L12 TaCo₃, point defect Li_{Co}, 1 in 24 by SOGGA11 -> substitutional energy 0.6 eV
TiMoCu [P4/nmm, No. 129], point defect Ta_{Ti}, 1 in 8 by optB88-vdW (remark: doubtful: it includes the strain energy of another functional's geometry) -> substitutional energy 0.5 eV
hexagonal BaTiO₃ [P6₃/mmc, No. 194], point defect Ag_{Ti} (site 1 of 2), 1 in 6 by vdW-DF-C09 (remark: doubtful: it includes the strain energy of another functional's geometry) -> substitutional energy 11.4 eV
Sr₂MgIn₃Al₄ [P-4m2, No. 115], point defect Sn_{Al} (site 1 of 3), 1 in 16 by hybrid DFT (HSE06) -> substitutional energy 0.2 eV